Calculated properties

Task: estimate the DFT (r2SCAN) result for TiIr2Al [P4/mmm, no. 123].
Answer: Debye temperature from elastic constants 410.4 K

Task: estimate the DFT-PBEsol result for In [I4/mmm, no. 139].
Answer: Debye temperature from elastic constants 88.90 K
When it is measured, the Debye temperature is 108 K (tetragonal, 0 K, calorimetric).

Q: What does DFT-PBEsol give for InAs [Immm]?
A: The Debye temperature from elastic constants is 234.7 K.
In the lab, InAs (cubic, F-43m) shows a Debye temperature of 251 K.

Q: What does optB88-vdW give for CoNiAl2 [Fm-3m, no. 225]?
A: The Debye temperature from elastic constants is 460.2 K.

Q: What does DFT-PBE give for InAlSb2 [P-4m2, no. 115]?
A: The Debye temperature from elastic constants is 230.4 K.

Q: What does DFT (LDA) give for CSi5 [P3m1, no. 156]?
A: The Debye temperature from elastic constants is 647.9 K.

Q: What does RPBE give for NaLiHg [P-6m2, no. 187] (in the unit cell of NaAuHg)?
A: The Debye temperature from elastic constants is 149.1 K.

Task: estimate the DFT (r2SCAN) result for WZ AlAs (in the unit cell of GaAs).
Answer: Debye temperature from elastic constants 402.4 K
Measurements on unstrained AlAs (cubic, F-43m) find a Debye temperature of 417 K (300 K).

Task: estimate the DFT (r2SCAN) result for Ga3As2P [I-4m2, no. 119].
Answer: Debye temperature from elastic constants 378.7 K

Task: estimate the DFT-PBEsol result for Al2GaN3 [I4/mmm].
Answer: Debye temperature from elastic constants 972.3 K

Task: estimate the DFT-PBEsol result for FeCo3 [Pm-3m, no. 221].
Answer: Debye temperature from elastic constants 495.8 K

Task: estimate the vdW-DF-C09 result for Zn2SeTe [P3m1, no. 156].
Answer: Debye temperature from elastic constants 231.9 K